First-principles data

When a Ga atom (neighbours O at 1.81, 1.85, 1.90 and 2.00 Å; nearest metal Ga at 2.98 Å; 2.03 Å from the defect) at an O vacancy (charge +1; the missing O was bonded to 1 In and 2 Ga; nearest metals Ga at 1.8 Å, Ga at 2.0 Å, In at 2.1 Å, Ga at 3.6 Å and Ga at 3.6 Å) in a-InGaO (In:Ga = 1:5) is calculated with HSE06 on r2SCAN geometries (remark: not checked against measurements; a learned potential made the glass; this method's Ga and In couplings were 30 to 70% too small in two measured radicals; the isotropic part lacks core polarization; this form is never the stable one in HSE06), the ⁶⁹Ga isotropic hyperfine coupling constant is 52.6 MHz, the ⁶⁹Ga hyperfine tensor eigenvalue closest to zero is 44.9 MHz, the intermediate-magnitude ⁶⁹Ga A-tensor principal component is 46.2 MHz and the largest-magnitude principal value of the ⁶⁹Ga hyperfine tensor is 66.9 MHz.
When the carbon interstitial in monoclinic zirconium(IV) oxide (charge +4, C1 symmetry, local vibrational mode: the highest of 4) is calculated with PBEsol at r2SCAN's lattice (remark: its lab check passed, but had no case like this; the structure may be metastable in r2SCAN), the harmonic vibrational frequency is 1491 1/cm.
When interstitial O in a non-crystalline In-Ga-Zn mixed oxide (In:Ga:Zn = 1:3:6 by moles of metal) (at a site where it rests at charge 0 as a peroxide ion, with O bonded to Ga at 1.95 Å, Zn at 2.00 Å, Zn at 2.23 Å, and O bonded to In at 2.31 Å, In at 2.36 Å, Fermi level at the conduction band minimum, against ½O2) is calculated with HSE06 (relaxed in HSE06) (remark: a learned potential made the glass; not checked against measurements, and a related check on crystals missed; one site in one model; includes a lasting rearrangement of the glass), the E_f (q = -2) is -1.26 eV.
We ran DD-PBE0 on HSE06 geometries on the carbon interstitial in diamond cubic elemental silicon (charge +1, spin 1/2, about C2v symmetry, nucleus: Si with 1 C at 1.77 Å and 2 Si at 2.29 Å, 1.77 Å from the atom with the most spin) and found that its spin density integrated over the atom's Voronoi cell is 0.012 electrons.
When a surface Al atom (bonded to 3 O, and to N of the adsorbate; 0.4 Å above the adsorbate-free surface's top heavy atom) beside intact adsorbed SiMe3(NMe2) on clean α-Al2O3(0001) surface (coverage 0.73 per nm²) is calculated with r2SCAN on r2SCAN+rVV10 geometries, the Bader charge on Al in the ground state is 2.46 e and the Bader charge on Al in the core-hole state, including the charge of the hole is 2.92 e.
When an isolated pair of neutral Cl and Ca atoms (lowest electronic state found, relative to the separate atoms) is calculated with scalar-relativistic CCSD(T) (remark: not checked against measurements), the two-body interaction energy at 1.8 Å separation is 0.806 eV and the two-body interaction energy at 2 Å separation is -2.298 eV.
We ran ωB97X-D3(BJ) on gaseous LaH2(OH)⁻ (doublet, anion of: dihydrido(hydroxo)lanthanum) and found that its lanthanum–hydrogen distance (centre to ligand) is 2.227 Å, its La–O distance is 2.189 Å, its H–La–H angle is 109 deg and its hydrogen–lanthanum–oxygen angle is 108 deg.
We ran HSE06 on r2SCAN geometries on a Ga atom (bonded to 5 O; to 4 O without the defect; 3.66 Å from the defect) at an O vacancy (charge +2; the missing O was bonded to 2 In, 1 Ga and 1 Zn; nearest metals Zn at 1.9 Å, Ga at 2.0 Å, In at 2.4 Å, In at 2.6 Å and Ga at 3.3 Å) in In-Ga-Zn oxide (amorphous, 2:1:2 metal atomic ratio) (remark: such values missed their lab check; a learned potential made the glass) and found that its C_Q (e²qQ/h) of ⁷¹Ga is -20.0 MHz.
We ran LAK on r2SCAN geometries on an In atom (neighbours O at 2.05, 2.07, 2.11, 2.15 and 2.17 Å; nearest metal Zn at 3.05 Å; 3.72 Å from the defect) at interstitial H (charge 0; as H on metal; nearest metals Zn at 1.8 Å, In at 2.7 Å, In at 3.0 Å, Zn at 3.4 Å and Zn at 3.5 Å) in InGaZnO4 (amorphous, low density, 5.24 g/cm³) (remark: a learned potential made the glass; this form is never the stable one in HSE06) and found that its spin-up minus spin-down s-electron count in the atomic PAW sphere is -0.002 electrons, its p-orbital spin population in the atom's PAW sphere is -0.001 electrons and its d component of the site-projected spin magnetisation (PAW sphere) is 0.001 electrons.
When the gas-phase dissociative electron attachment e⁻ + AsCl2(NCO) → AsCl2 + NCO⁻ is calculated with ωB97M-V//ωB97X-D3(BJ) (remark: not checked against measurements), the thermochemical reaction threshold ΔE(0 K) is -0.26 eV.
When a defect pair of a nitrogen atom occupying an oxygen lattice site and a silicon atom occupying a hafnium lattice site in baddeleyite-type hafnium(IV) oxide (in its lowest form at each charge) is calculated with HSE06 hybrid DFT (remark: the supercell may bias an open shell's anisotropy; not checked against measurements), the hydrostatic strain-induced shift in formation energy for charge state q = +2 at ΔV/V = +1.5%, with EF at the valence band maximum is -76 meV, the change in defect formation energy at -2% biaxial strain in the (001) plane for charge state +2, with the Fermi level at the VBM is -262 meV and the strain-induced shift in formation energy for charge state q = +2 with EF at the valence band maximum, uniaxial stress along [100], ε = -1% is -68 meV.
When an O atom (neighbours Zn at 1.94 Å (which has 4 O), In at 2.05 Å (5 O), In at 2.12 Å (6 O); 3.88 Å from the defect) at an O vacancy holding one H (charge -1; as H on metal; the missing O was bonded to 4 In; nearest metals In at 2.2 Å, In at 2.2 Å, In at 2.2 Å, In at 2.3 Å and In at 3.6 Å) in In-Ga-Zn oxide (amorphous, 10:1:1 metal atomic ratio) is calculated with LAK ΔSCF on r2SCAN geometries (remark: not checked against measurements; a learned potential made the glass; it may ionize in a larger cell; metals trap two of the electrons, and in HSE06 such forms are almost never as stable as charge +1; without the cell's charged background, about 0.2 eV higher per unit of positive charge), the O 1s binding energy relative to the average for oxygen in the defect-free film is -0.80 eV.
We ran r2SCAN+rVV10 on initially bare Ir(111), after adsorbing 11.8 I per nm² (0.76 nm² cell) (remark: a rebuilt layer, which a real surface needn't reach; from a provisional projection) and found that its mean I-Ir ICOHP for added I bonded to 1 Ir is -2.42 eV and its average covalent bond order ICOBI between I and Ir for newly added I bonded to 1 Ir is 0.54.
We ran r2SCAN+rVV10 on (3-aminopropyl)triethoxysilane adsorbed on 4H-SiC(0001), with one OH on each top Si atom (coverage 0.56 per nm², intact) (remark: an idealized termination) and found that its Bader charge on the adsorbate (net, positive for electron loss) is 0.12 e and its VL shift upon adsorption is -0.73 eV.
When the reaction RuCpEt(CO)2 → Ru(C5H5)(CO)2* + Et* (RuCpEt(CO)2 = dicarbonyl(cyclopentadienyl)(ethyl)ruthenium) on bare tungsten(110) (1.13 nm² cell) is calculated with r2SCAN+rVV10, the net Bader charge of the reacting W atom at the TS is -0.01 e, the net Bader charge of the reacting Ru atom at the TS is 0.59 e and the net Bader charge of the reacting C atom at the TS is -0.38 e.
When a wurtzite AlN(0001) capacitor with Ti(0001) electrodes under short-circuit boundary conditions (8 cation planes thick, hcp Ti strained to fit the film, single domain) is calculated with PBEsol in Quantum ESPRESSO on r2SCAN+rVV10 geometries (remark: not checked against measurements; the electrode is strained by up to 5.9%; an interface reacted), the out-of-plane electric field in the film (negative when opposite to the polarization) is 5.6 MV/cm.
We ran B2GP-PLYP-D3(BJ)//ωB97X-D3(BJ) on the gas-phase dissociative ionization e⁻ + MeSO3H → CH3SO2 + OH⁺ + 2 e⁻ (parent molecule: methanesulfonic acid) (remark: not checked against measurements) and found that its thermochemical reaction threshold ΔE(0 K) is 16.58 eV.
We ran ωB97M-V//ωB97X-D3(BJ) on the gas-phase dissociation AlH3(NHMe2)⁺ → AlH2(NHMe2) + H⁺ (remark: not checked against measurements) and found that its 0 K dissociation energy is 8.61 eV.
We ran HSE06 on r2SCAN geometries on a Ga atom (bonded to 4 O; 2.27 Å from the defect) at interstitial H (charge +1; as a hydroxyl; nearest metals Ga at 2.3 Å, Zn at 2.5 Å, Ga at 2.5 Å, Ga at 2.5 Å and Zn at 2.8 Å) in In-Ga-Zn oxide (amorphous, 1:4:1 metal atomic ratio) (remark: such values missed their lab check; a learned potential made the glass) and found that its C_Q (e²qQ/h) of ⁷¹Ga is 25.2 MHz.
When the gas-phase reaction SiMe2(OMe)2 + H2O → SiMe2(OH)(OMe) + MeOH is calculated with transition-state theory on ωB97M(2)//PBE0-D3(BJ) (remark: not checked against measurements; the barrier from the reactants' complex may be much higher), the log10 of the pseudo-first-order rate constant in s⁻¹ at 100 Pa of co-reactant and 200 °C is -10.5, the log10 of the pseudo-first-order rate constant in s⁻¹ at 100 Pa of co-reactant and 300 °C is -8.3 and the log10 of the pseudo-first-order rate constant in s⁻¹ at 100 Pa of co-reactant and 400 °C is -6.8.
When tetragonal (P42/nmc) Hf0.5Zr0.5O2:Cr with Cr at a cation-site fraction of 18.8% and compensating V_O at an O-site fraction of 4.69% (stress-free, one quasi-random Hf13Zr13Cr6O61 cell) is calculated with r2SCAN+rVV10 (remark: not checked against measurements; the tetragonal cell is distorted, and is tetragonal only on average), the mean optical dielectric constant is 4.97.
When molecular O2 at an interstitial site in a-Ga-Zn-O (Ga:Zn atomic ratio 1:1) (at a site beside a void where it rests at charge 0 as a triplet O2 molecule, with O bonded to no metal, and O bonded to no metal, Fermi level at the conduction band minimum, against O2 gas) is calculated with HISS (remark: a learned potential made the glass; not checked against measurements, and a related check on crystals missed; without dispersion; one site in one model), the E_f (q = 0) is 1.03 eV, the E_f (q = -1) is -0.12 eV and the E_f (q = -2) is -1.10 eV.
We ran LAK on r2SCAN geometries on an O atom (bonded to 2 Ga and 1 Zn at 1.84 to 1.93 Å) in a-GaZnO (Ga:Zn = 1:5) (defect-free, quenched sample 2) (remark: such values missed their lab check; a learned potential made the glass) and found that its nuclear quadrupole coupling constant C_Q of ¹⁷O is 4.95 MHz.
We ran DD-PBE0 on r2SCAN geometries on an extra Cu atom in amorphous ZrSiO4 (charge +2, mean over cells) (remark: not checked against measurements; a learned potential made the glass) and found that its Em (10 Å, from lowest-energy site) is 2.09 eV.